First-principles data

PBEsol + non-self-consistent spin-orbit coupling on rescaled r2SCAN geometries predicts that a free-standing 0.48 nm diameter [2-1-10] nanowire of MoP (P-6m2) (4 atoms per repeat, as Mo2P2, 300 K, current along the wire) (remark: not checked against measurements) has a G$_{ball}$ (ΔE$_F$ = -0.2 eV) of 1.51 G₀, a G$_{ball}$ (ΔE$_F$ = -0.1 eV) of 2.55 G₀, a G$_{ball}$ (ΔE$_F$ = +0.1 eV) of 2.00 G₀ and a G$_{ball}$ (ΔE$_F$ = +0.2 eV) of 2.00 G₀.
RPBE on rescaled r2SCAN geometries predicts that a free-standing 0.96 nm diameter [100] nanowire of IrAl (Pm-3m) (16 atoms per repeat, as Al8Ir8, 300 K, current along the wire) (remark: not checked against measurements) has a ballistic conductance of 7.95 G₀, a Sharvin conductance per unit cross section G$_{Sh}$/A of 0.839 ×10¹⁵ S/m², a specific ballistic conductance (G/A) divided by its bulk value of 2.43 and a conductivity normalised by its bulk value at the same constant τ of 1.97.
PBEsol + non-self-consistent spin-orbit coupling on rescaled r2SCAN geometries gives a freestanding nanowire (growth direction [111], diameter 1.24 nm) of tantalum (Im$\bar{3}$m) (periodic cell of 19 atoms, current parallel to the wire, at 300 K) (remark: not checked against measurements; functionals differ widely on its moments) a G$_{ball}$ (ΔE$_F$ = -0.2 eV) of 12.2 G₀, a G$_{ball}$ (ΔE$_F$ = -0.1 eV) of 14.2 G₀, a G$_{ball}$ (ΔE$_F$ = +0.1 eV) of 12.8 G₀ and a G$_{ball}$ (ΔE$_F$ = +0.2 eV) of 12.6 G₀.
r2SCAN predicts that a freestanding nanowire (growth direction [100], diameter 0.48 nm) of ruthenium aluminide (Pm$\bar{3}$m) (4 atoms per unit cell, composition Al$_2$Ru$_2$, T = 300 K, transport along the wire axis) (remark: not checked against measurements; a lower magnetic state may have been missed) has a ballistic conductance of 3.91 G₀, a Sharvin conductance per unit cross section G$_{Sh}$/A of 1.70 ×10¹⁵ S/m², a specific ballistic conductance (G/A) divided by its bulk value of 1.34 and a conductivity normalised by its bulk value at the same constant τ of 1.13.